| Compound | Symmetry | Theory | Result |
|---|---|---|---|
| LiAgMgZn3Al2O8 | P2 | r2SCAN | net magnetization 0.00 μB/atom |
| Rh2InAl | P4/mmm | r2SCAN | bulk modulus 189 GPa |